Simulation summary

compound, space group, case, method, result
W2Si3As3Se4, "P-6, no. 174", -, r²SCAN+rVV10, theoretical density 6.05 g/cc; formation energy ΔEcp relative to the most competing phases 44 meV/atom; cohesive energy Ec 4.60 eV per atom
ScInSe2, "R-3m, no. 166", -, HSE06 hybrid DFT, theoretical E_gap 0.54 eV
CrCd3Al28Sb32, "P-43m, no. 215", -, r²SCAN+rVV10, r2SCAN full-QHA average linear CTE at 300 K 4.4 ppm/K; dispersion-corrected r²SCAN fraction of the positive part of CTE(300 K) compensated by modes with γi < 0 36 %
ThSc3Ru4, R-3m, -, r2SCAN meta-GGA, transport spin polarization (negative if minority spins dominate) 0.00 %; min. plasma freq. over all directions 3.80 eV; largest principal value of the plasma frequency tensor 3.94 eV; product of bulk resistivity and electron mean free path 17.1 10⁻¹⁶ Ω m²; product of bulk resistivity and mean free path along the most favourable axis 16.8 10⁻¹⁶ Ω m²; ρλ along the worst axis 17.5 10⁻¹⁶ Ω m²
YNiBe2, "R-3m, no. 166", -, r2SCAN meta-GGA, theoretical E_gap 0.00 eV
LiLaInNbN4, "I-4, no. 82", -, r2SCAN meta-GGA, atomic volume 14.6 Å3/atom
Y3Sb5O12, "I-43m, no. 217", -, HSE06 hybrid DFT, theoretical E_gap 4.24 eV
K4ZrTe4, "P21/c, no. 14", -, r2SCAN meta-GGA, shear modulus of elasticity 6 GPa; Young's modulus of elasticity 15 GPa
ordered Sn0.25Ge0.5Si0.25, "I-42d, no. 122", temperature: 300, r2SCAN meta-GGA, c-axis κ_lat at 300 K from first-principles Boltzmann transport (r²SCAN) 26.45 W/(m K)
Cu3HfTa3O11, C2/c, -, r2SCAN meta-GGA, E_f -2.52 eV per atom
ZnIn2Te4, I-4, (103) surface, r²SCAN+rVV10, specific surface energy 0.52 J/m^2
BaThInP3, "Cmcm, no. 63", -, r2SCAN meta-GGA, theoretical density 5.63 g/cc; formation energy ΔEcp relative to the most competing phases 33 meV/atom; cohesive energy Ec 4.58 eV per atom
(110)-oriented RhTiSbO6 surface, "P42nm, no. 102", -, r2SCAN meta-GGA, specific surface energy 1.21 J/m^2
PdPtS2, "Pmmm, no. 47", -, r2SCAN meta-GGA, shear modulus of elasticity 28 GPa; Young's modulus of elasticity 79 GPa
Sc2Si4O11, "C2/c, no. 15", -, r2SCAN meta-GGA, electronic part of the relative permittivity (εel) 3.11; lowest optical phonon frequency ω_opt(Γ) 84 1/cm; top of the phonon spectrum at Γ with the LO–TO correction applied 1207 1/cm
ordered BeSnAs1.5P0.5, "C2, no. 5", -, r2SCAN meta-GGA, theoretical density 4.91 g/cc; formation energy ΔEcp relative to the most competing phases 3 meV/atom; cohesive energy Ec 3.52 eV per atom